Computed values

5-fold site of α-AlF3(01-12), reaction Al* + F* + Zn(C2H5)2(g) → Al(C2H5)* + ZnF(C2H5)(g) at a top Al atom (originally bonded to 5 F), 1.92 nm² cell / RPBE//r²SCAN+rVV10 (remark: not checked against measurements; a state may be metastable) / reaction energy of ligand uptake: 1.65 eV